crystal & space group & system & theory & remark & net spin moment of the cell [μB] & largest spin moment on one atom [μB] \\
\hline
K2UO4 & I4/mmm, #139 & neutral V_{U} defect, 35-atom cell & GGA-PBEsol & - & 6 & 1.008 \\
cubic BaSnO3 & Pm-3m, #221 & Fe_{Sn} defect, 1 in 8 & GGA-PBEsol & - & 4 & 3.152 \\
Mg2CuTeO6 & P1, #1 & neutral V_{Mg} defect (5-fold site), 30-atom cell & r²SCAN & - & 3 & 0.932 \\
Hf2CN4 & P-3m1 & Bi substituting for Hf, 1 in 8 & r²SCAN & - & 1 & 0.149 \\
Mo3VTe8 & P-6m2, #187 & Sb_{Te} defect (site 3 of 4), 1 in 24 & optPBE-vdW & doubtful: the moment doesn't fit the electron count, so bands are partly filled on this k-mesh & 2.899 & 1.022 \\
reidite (ZrSiO4) & I41/a & Ir substituting for Zr, 1 in 8 & optB88-vdW & - & 1 & 0.620 \\
MgInAlO4 & Cm & Cd substituting for Al (4-fold site), 1 in 4 & r²SCAN & - & 0.988 & 0.154 \\
CdZnO2 & P3m1, #156 & neutral V_{Cd} defect (site 1 of 3), 36-atom cell & GGA-PBEsol & doubtful: the moment doesn't fit the electron count, so bands are partly filled on this k-mesh & 1.746 & 0.323 \\
Y2WO6 & P42/mnm, #136 & Sr_{Y} defect, 1 in 8 & GGA-PBEsol & doubtful & 0.079 & 0.008 \\
AlN & Fm-3m & Cl substituting for N, 12.5% Cl & PBEsol+D3(BJ) & doubtful & 0.335 & 0.019 \\
Sc3InAl2N6 & Pmmm, #47 & Ge_{Al} defect, 1 in 8 & r2SCAN+D3(BJ)-ATM & doubtful & 0.333 & 0.070 \\
CsRbMgSn & Amm2, #38 & neutral Mg_{Sn} defect (site 1 of 2), 32-atom cell & r2SCAN+D3(BJ) & - & 2 & 0.155 \\